Computed values

At the DFT (PBE) level, LaSi₂NbO₈ (I-4m2, #119) (remark: doubtful: it includes the strain energy of another functional's geometry) shows a ΔEf of -2.72 eV per atom.

At the DFT (PBEsol) level, In₃ScTe₄(100) (I-42m, #121) (4.1 Å film) shows an EA of 4.30 eV.

According to DFT (r2SCAN), Al₅Ag(100) (C2/m, #12) (14.0 Å film) has a nearest-neighbor distance averaged over all atoms of 2.815 Å, a film thickness measured between the outermost atomic centers of 11.75 Å and a shortest interatomic distance of 2.808 Å.

At the DFT (PBE) level, Zn₅MgO₆(10-10) (P31m, #157) (4.9 Å film) shows a nearest-neighbor distance averaged over all atoms of 1.916 Å, a film thickness measured between the outermost atomic centers of 3.300 Å and a shortest interatomic distance of 1.880 Å.

According to GFN1-xTB (tight binding), substitutional As on the Si site (As_Si) (next to 1 C) in CSi₂ (C2/m, #12) (4.17% As) has a D(E) averaged from about 0.4 eV below to about 0.4 eV above EF of 0.110 states/eV per atom.

At the DFT (PBEsol) level, Zn₃S₂Se(100) (Imm2, #44) (7.6 Å film) (remark: doubtful: it includes the strain energy of another functional's geometry) shows a surface energy per unit area of 0.55 J m-2.

According to DFT (PBE), Si₂CGe(11-20) (P3m1, #156) (3.5 Å film) has a nearest-neighbor distance averaged over all atoms of 1.993 Å, a film thickness measured between the outermost atomic centers of 2.894 Å and a shortest interatomic distance of 1.763 Å.

At the r2SCAN+SOC level, substitutional W on the Zr site (W_Zr) (site 1 of 2) in TiZr₂HfSi₄ (Pm, #6) (1 in 8) shows a D(E) averaged from about 0.4 eV below to about 0.4 eV above EF of 0.338 states/eV per atom.

At the DFT (PBE) level, Sc₄O₃Se₂S(100) (C2, #5) (8.8 Å film) (remark: doubtful: the cells may differ in a second way, such as a distortion that only some of them made, so their differences needn't come from the stated change) shows a surface energy per unit area of 0.15 J m-2.

According to DFT (PBE), monteponite (CdO) has a length of lattice vector a of 4.783 Å, a D_calc of 7.795 g/cc, a nearest-neighbor distance averaged over all atoms of 2.391 Å and a mean bond length at the Cd site for 6-fold coordination of 2.391 Å. Measurements on it find a = 4.698 Å (cubic) and a density of 8.2 g/cm³ (rock-salt).

At the SCAN level, Cu₃SbSe₄ (I-42m, #121) shows a D(E) averaged from about 0.4 eV below to about 0.4 eV above EF of 0.405 states/eV per atom.

According to SCAN, Hf₅N₅S₂ (C2/m, #12) has a calculated band-gap energy of 0.00 eV.

According to DFT (PBEsol), In₃NPSb(11-20) (P3m1, #156) (8.1 Å film) has an EA of 4.43 eV.

At the DFT (PBEsol) level, substitutional Sb on the Si site (Sb_Si) in Ru₃LaSi₂ (P6/mmm, #191) (8.33% Sb) shows a length of lattice vector a of 5.694 Å, a lattice parameter c of 3.543 Å, an average nearest-neighbor distance at the 6-coordinate dopant site of 2.608 Å and a ΔV_atom/V_atom of 1.615 %.

According to PBE+D3(BJ), a neutral C interstitial (Cᵢ) in YCI (C2/m, #12) (24-atom cell) has a D(E) averaged from about 0.4 eV below to about 0.4 eV above EF of 0.163 states/eV per atom.

According to DFT (PBEsol), a neutral vacancy on the Ag sublattice (V_Ag) (8-fold site) in Ag₅Ba (P6/mmm, #191) (36-atom cell) has a mean radial shift ⟨Δr⟩ of the defect's first neighbours (negative if inward) of 0.013 Å and a max. displacement of host atoms of 0.050 Å.

At the PBE+D3(BJ) level, BaB₆ (Pm-3m, #221) shows a calculated occupied-unoccupied gap of 0.084 eV.

At the DFT (r2SCAN) level, ordered Si₀.₅Sn₀.₃₇₅Ge₀.₁₂₅ (P-43m, #215) shows a longitudinal wave speed cL in a polycrystal of 5.419 km/s, a transverse sound velocity vt of the polycrystalline aggregate of 3.237 km/s and a Debye temperature from elastic wave velocities of 361.4 K.

At the DFT (PBE) level, Al₂PdAg(110) (Fm-3m, #225) (6.6 Å film) shows a nearest-neighbor distance averaged over all atoms of 2.685 Å, a film thickness measured between the outermost atomic centers of 4.897 Å and a shortest interatomic distance of 2.636 Å.

At the PBE0 level, Li6SbAs (Amm2) shows a calculated band-gap energy of 1.73 eV.

At the PBE+D3(BJ) level, Sb₂S₂Te (C2/m, #12) shows a cell volume per atom of 26.2 Å³/atom.

According to DFT (PBE), Cs₂HF(11-20) (R-3m, #166) (8.8 Å film) has a calculated direct gap Eg,dir of 2.362 eV.

According to PET-OMAD-S+D3(BJ) (machine-learned potential), Al₂GaP₃(100) (Imm2, #44) (7.7 Å film) has a surface energy per unit area of 1.26 J m-2.

At the DFT (PBEsol) level, substitutional Ag on the Co site (Ag_Co) in NiPtCoFe (Pmmm, #47) (1 in 8) shows a D(E) averaged from about 0.4 eV below to about 0.4 eV above EF of 0.807 states/eV per atom, a spin polarization around the Fermi energy of -42.15 %, a net magnetic moment of the simulation cell (spin only) of 43.36 Bohr magnetons and a highest spin moment of any atom of 2.902 Bohr magnetons.